Simulation summary

crystal & space group & case & functional & remark & surface formation energy [J/m²] \\
\hline
TaRh$_2$ & Pnma & (001) surface plane, 8.2 Å thick & DFT-r2SCAN & - & 2.41 \\
ZrTiN & C2/m & (010) surface plane, 7.9 Å thick & DFT-HSE06 & doubtful: it includes the strain energy of another functional's geometry & 2.30 \\
TaAsTe & Immm & (001) surface plane, 12.9 Å thick & DFT-PBEsol & - & 1.25 \\
LiCdInSe$_3$ & Cm & (010) surface plane, 6.3 Å thick & vdW-DF-C09 & doubtful: it includes the strain energy of another functional's geometry & 0.55 \\
Sr$_3$In$_2$P$_4$ & Pnnm & (001) surface plane, 4.3 Å thick & SevenNet-l3i5 (machine-learned potential) & - & 0.69 \\
ScPt2In & P4/mmm & (110) surface, 12.1 Å film & PET-MAD-S 1.6 (machine-learned potential) & - & 1.02 \\
TaPd$_2$Au$_6$ & C2/m & (100) surface plane, 11.7 Å thick & MACE-MPA-0 (machine-learned potential) & - & 0.92 \\
TaPdZn$_2$ & P4/mmm & (110) surface plane, 10.1 Å thick & DFT-r2SCAN & - & 1.89 \\
TiVCrMn & P4mm & (110) surface plane, 4.1 Å thick & vdW-DF2 & doubtful: it includes the strain energy of another functional's geometry & 2.46 \\
Na$_2$AgCl$_3$ & I4/mmm & (110) surface plane, 11.1 Å thick & LAK & doubtful: it includes the strain energy of another functional's geometry & 0.25 \\
Ni2ZrGe2 & P4/nmm & (100) surface, 7.6 Å film & TM & doubtful: it includes the strain energy of another functional's geometry & 1.94 \\
Ti3Ir & Fm-3m & (110) surface, 6.6 Å film & DFT-HSE06 & doubtful: it includes the strain energy of another functional's geometry & 2.09 \\
Ra$_2$PbTeO$_6$ & Fm$\bar{3}$m & (110) surface plane, 6.2 Å thick & PET-MAD-S 1.6 (machine-learned potential) & - & 0.60 \\
RbK₄F₅(010) slab & #12 & thickness t = 7.6 Å & DFT-r2SCAN & - & 0.44 \\
TiV$_5$ & Cmmm & (100) surface plane, 6.5 Å thick & optB88-vdW & doubtful: it includes the strain energy of another functional's geometry & 2.51 \\
NaCuF$_3$ & Pnma & (001) surface plane, 10.7 Å thick & DFT-PBEsol & doubtful: the cells may differ in a second way, such as a distortion that only some of them made, so their differences needn't come from the stated change & 0.36 \\
Nb₂WCrC₂ (110) surface & P4mm & thickness t = 6.7 Å & DFT-HSE06 & doubtful: it includes the strain energy of another functional's geometry & 2.34 \\
Zr$_2$TaMoC$_4$ & R3m & (11$\bar{2}$0) surface plane, 8.0 Å thick & r²SCAN+SOC & doubtful: it includes the strain energy of another functional's geometry & 2.99 \\
YAgSe2 & P-421m & (100) surface, 6.6 Å film & DFT-HSE06 & - & 0.42 \\
Ga$_3$N$_2$P & Imm2 & (100) surface plane, 6.8 Å thick & DFT-HSE06 & - & 1.01 \\
Sc$_2$Co$_3$Si & P6$_3$/mmc & (10$\bar{1}$0) surface plane, 4.3 Å thick & DFT-PBEsol & - & 2.22 \\
CdTe & Pmmn & (100) surface plane, 11.5 Å thick & DFT-PBEsol & - & 0.24 \\
Ca$_3$MgIn$_4$ & P4/mmm & (110) surface plane, 7.9 Å thick & DFT-PBEsol & doubtful: the cell's symmetry or starting geometry may have kept it from a lower structure & 0.67 \\
TcP$_3$ & Pnma & (010) surface plane, 7.7 Å thick & PET-OMat-S (machine-learned potential) & - & 1.45 \\